Calculated properties

Calculations on NbMoN [P4/mmm, #123] with DFT-r2SCAN yield a calculated density of 8.98 g/cm^3, a cohesive energy per atom of 6.40 eV per atom and a N(EF) of 0.474 per eV per atom.
With DFT-r2SCAN, we obtain for PrNiPbH2 [P63/mmc] a calculated density of 9.10 g/cm^3, a decomposition energy (negative if stable) of 8 meV atom⁻¹ and a N(EF) of 0.26 per eV per atom.
Calculations on pyrochlore La2Ir2O7 with DFT-r2SCAN yield a calculated density of 8.90 g/cm^3, a decomposition energy (negative if stable) of 22 meV atom⁻¹, a cohesive energy per atom of 6.02 eV per atom and a N(EF) of 0.38 per eV per atom.
With r2SCAN+U, we obtain for α-Pb3V2O8 [C2] a calculated density of 7.10 g/cm^3 and a decomposition energy (negative if stable) of -4 meV atom⁻¹.
Calculations on Ca2Ni2Cd [Immm, #71] with DFT-r2SCAN yield a calculated density of 5.03 g/cm^3, a decomposition energy (negative if stable) of 59 meV atom⁻¹, a cohesive energy per atom of 3.07 eV per atom and a N(EF) of 0.54 per eV per atom.
Calculations on Cs2SnI6 [Fm-3m] with DFT-r2SCAN yield a calculated density of 4.59 g/cm^3, a decomposition energy (negative if stable) of -29 meV atom⁻¹ and a cohesive energy per atom of 2.42 eV per atom.
With r2SCAN+rVV10, we obtain for BaNbO3 [P63/mmc, #194] a calculated density of 6.58 g/cm^3, a decomposition energy (negative if stable) of 46 meV atom⁻¹, a cohesive energy per atom of 6.65 eV per atom and a N(EF) of 0.22 per eV per atom.
With DFT-r2SCAN, we obtain for Re2OsB6 [P63/mmc, #194] a calculated density of 12.81 g/cm^3, a decomposition energy (negative if stable) of -7 meV atom⁻¹, a cohesive energy per atom of 7.05 eV per atom and a N(EF) of 0.16 per eV per atom.
With DFT-r2SCAN, we obtain for PtZn4 [Cm, #8] a calculated density of 10.32 g/cm^3, a decomposition energy (negative if stable) of 22 meV atom⁻¹, a cohesive energy per atom of 2.65 eV per atom and a N(EF) of 0.27 per eV per atom.
With DFT-r2SCAN, we obtain for K4Ga13GeSb4P5 [I-4, #82] (no spin) a calculated density of 4.61 g/cm^3 and a cohesive energy per atom of 3.01 eV per atom.
With DFT-r2SCAN, we obtain for Fe2CoNi [F-43m, #216] a calculated density of 8.40 g/cm^3, a decomposition energy (negative if stable) of 176 meV atom⁻¹, a cohesive energy per atom of 4.66 eV per atom and a N(EF) of 1.40 per eV per atom.
With DFT-r2SCAN, we obtain for CaLa2Si2S2 [R-3m, #166] a calculated density of 4.45 g/cm^3, a decomposition energy (negative if stable) of -8 meV atom⁻¹, a cohesive energy per atom of 5.32 eV per atom and a N(EF) of 0.25 per eV per atom.
With vdW-DF3-opt2, we obtain for Ta2S [P4/nmm, #129] a calculated density of 13.00 g/cm^3, a decomposition energy (negative if stable) of 38 meV atom⁻¹ and a N(EF) of 0.64 per eV per atom.
Calculations on Ti6Ru5OsP6 [Amm2, #38] with r2SCAN+rVV10 yield a calculated density of 7.93 g/cm^3, a decomposition energy (negative if stable) of 11 meV atom⁻¹, a cohesive energy per atom of 6.24 eV per atom and a N(EF) of 0.85 per eV per atom.
Calculations on Cd6InSb4I3 [Fm-3m, #225] with r2SCAN+rVV10 yield a calculated density of 4.18 g/cm^3, a decomposition energy (negative if stable) of 222 meV atom⁻¹ and a cohesive energy per atom of 1.95 eV per atom.
With r2SCAN+U, we obtain for Li2NiPdO4 [P2/m] a calculated density of 5.51 g/cm^3.
With DFT-r2SCAN, we obtain for La2CuSi3 [P-6m2] a calculated density of 5.49 g/cm^3, a decomposition energy (negative if stable) of 97 meV atom⁻¹, a cohesive energy per atom of 5.01 eV per atom and a N(EF) of 0.47 per eV per atom.
Calculations on KSbO2 [Pbcm, #57] with r2SCAN+rVV10 yield a calculated density of 4.03 g/cm^3, a decomposition energy (negative if stable) of 26 meV atom⁻¹ and a cohesive energy per atom of 4.00 eV per atom.
Calculations on ScIn2S4 [P1, #1] with r2SCAN+rVV10 yield a calculated density of 4.17 g/cm^3, a decomposition energy (negative if stable) of 40 meV atom⁻¹ and a cohesive energy per atom of 4.34 eV per atom.
With r2SCAN+U, we obtain for MoO3-II [P21/m, #11] a calculated density of 4.61 g/cm^3 and a decomposition energy (negative if stable) of 29 meV atom⁻¹. As measured, MoO3 (orthorhombic, Pnma) has a density of 4.69 g/cm³.
With DFT-r2SCAN, we obtain for Na6AlAs3 [P63/m] a calculated density of 2.56 g/cm^3, a decomposition energy (negative if stable) of 47 meV atom⁻¹ and a cohesive energy per atom of 2.44 eV per atom.
With r2SCAN+rVV10, we obtain for K4BaU3O12 [Fmm2] a calculated density of 5.44 g/cm^3, a decomposition energy (negative if stable) of 50 meV atom⁻¹ and a cohesive energy per atom of 5.91 eV per atom.
With DFT-r2SCAN, we obtain for Ca7O6S [R-3, #148] a calculated density of 3.21 g/cm^3, a decomposition energy (negative if stable) of 95 meV atom⁻¹ and a cohesive energy per atom of 5.49 eV per atom.
With rev-vdW-DF2, we obtain for Zr7Se12 [P-31m, #162] a calculated density of 5.77 g/cm^3, a decomposition energy (negative if stable) of 14 meV atom⁻¹ and a N(EF) of 0.46 per eV per atom.
Calculations on YCuO2 [P2/c] with r2SCAN+U yield a calculated density of 5.29 g/cm^3 and a decomposition energy (negative if stable) of 35 meV atom⁻¹.
Calculations on BeS [Imm2, #44] with DFT-r2SCAN yield a calculated density of 2.20 g/cm^3, a decomposition energy (negative if stable) of 84 meV atom⁻¹ and a cohesive energy per atom of 4.51 eV per atom. Experimentally, BeS (F-43m) has a cohesive energy of 200 kcal/mol (four-coordinate structure). Experimentally, BeS (ZnS type, F-43m) has a density of 2.36 g/cm³.
With DFT-r2SCAN, we obtain for Mn2Ge [P63/mmc, #194] a calculated density of 7.01 g/cm^3, a decomposition energy (negative if stable) of 29 meV atom⁻¹, a cohesive energy per atom of 3.60 eV per atom and a N(EF) of 0.41 per eV per atom.
With DFT-r2SCAN, we obtain for Pt5SiSb [P4/mmm] a calculated density of 16.55 g/cm^3, a cohesive energy per atom of 5.53 eV per atom and a N(EF) of 0.43 per eV per atom.
Calculations on Na4Li3Se [P4/nmm] with DFT-r2SCAN yield a calculated density of 1.36 g/cm^3, a decomposition energy (negative if stable) of 64 meV atom⁻¹, a cohesive energy per atom of 1.92 eV per atom and a N(EF) of 0.26 per eV per atom.
With DFT-r2SCAN, we obtain for K2SiN2 [I-42d, #122] a calculated density of 2.78 g/cm^3 and a cohesive energy per atom of 3.70 eV per atom.
With r2SCAN+rVV10, we obtain for Ag6Nb7S13F [P63, #173] a calculated density of 5.53 g/cm^3, a decomposition energy (negative if stable) of 39 meV atom⁻¹ and a cohesive energy per atom of 5.00 eV per atom.
With DFT-r2SCAN, we obtain for Pd5Au7 [Immm] a calculated density of 16.14 g/cm^3, a decomposition energy (negative if stable) of 3 meV atom⁻¹, a cohesive energy per atom of 3.81 eV per atom and a N(EF) of 0.32 per eV per atom.